| crystal | symmetry | system | method | remark | result | expt. |
|---|---|---|---|---|---|---|
| CoAuIn2Al2 | R-3m | (11-20) surface, 6.3 Å film | DFT-r2SCAN | - | E_vac − EF 4.41 eV | - |
| Cd3SeTe2 | Cm, no. 8 | - | DFT (LDA) | doubtful: it includes the strain energy of another functional's geometry | ΔEf -0.39 eV/atom | - |
| AlIn3P2AsSb | Cm, no. 8 | - | DFT-r2SCAN | doubtful: it includes the strain energy of another functional's geometry | ΔEf -0.35 eV/atom | - |
| lanthanum yttrium oxide | P-3m1, no. 164 | (11-20) face, 3.8 Å film | DFT-r2SCAN | - | calculated direct gap Eg,dir 3.322 eV | - |
| wurtzite zinc telluride | P63mc, no. 186 | (10-10) face, 11.3 Å film | PW91 | - | ionization potential (IP) 5.27 eV | ZnTe (cubic): ionisation energy = 5.76 eV (298 K, photoelectric threshold) |
| AgCuAl3 | P3m1 | - | EAM (force field) | - | volume 17.2 Å³ per atom | - |
| rhombohedral BiAlO3 | R3c, no. 161 | - | SevenNet-l3i5+D3(BJ) (machine-learned potential) | - | highest Γ-point phonon frequency of the simulation cell 735.8 1/cm | - |
| NbWMo | P3m1 | Ag substituting for Mo, 25% Ag | DFT-PBEsol | - | DOS near EF (about ±0.4 eV) 0.721 states/eV per atom | - |
| stishovite (SiO2) | P42/mnm | - | DFT (LDA) | - | ΔEf -3.06 eV/atom | formation enthalpy = -874.4 kJ/mol (stishovite, 298 K) |
| cerium lanthanum telluride (CeLaTe6) | Amm2, no. 38 | 2D form, 1 layer | PBE+D3(BJ) | doubtful | DOS near EF (about ±0.2 eV) 0.819 states/eV per atom; spin polarization around the Fermi energy 60.48 % | - |
| A15 Ti3Au | - | - | DFT (LDA) | - | DOS near EF (about ±0.4 eV) 1.147 states/eV per atom | - |
| Sc2Se2Te | R-3m, no. 166 | - | DFT-HSE06 | - | calculated energy band gap 1.80 eV | - |